Calculated properties

C8H16N4O5 (P21) | r2SCAN+rVV10 | C 2p electron count per atom (filled states): 2.5 | mean energy of the filled carbon 2p states measured from the valence band edge: -5.57 eV | H 1s electron count per atom (filled states): 0.5 | mean energy of the filled hydrogen 1s states measured from the valence band edge: -6.68 eV | O 2p electron count per atom (filled states): 4.8 | mean energy of the filled oxygen 2p states measured from the valence band edge: -3.67 eV
lizardite Mg3Si2O5(OH)4 (P63cm) | r2SCAN+rVV10 | energy above the convex hull: 0.0 meV per atom | cohesive energy per atom: 5.24 eV per atom | density: 2.62 g/cm3 [observed: density 2560 kg/m³ (antigorite)]
triclinic Ag1 Cl6 Na2 Pd1 (P1) | r²SCAN | electron density-of-states effective mass: 2.1 m0 | conduction band effective density of states Nc at 300 K: 7.5e+19 per cm³ | energy separation to the next conduction band of the same spin: 0.52 eV | hole effective mass mp*: 1.1 m0 | mdh*: 1.5 m0 | effective density of states in the valence band at 300 K: 4.8e+19 per cm³
monoclinic Rb1 Te3 U1 Zn1 (P21/m) | r2SCAN+rVV10 | spontaneous magnetization: 0.16 T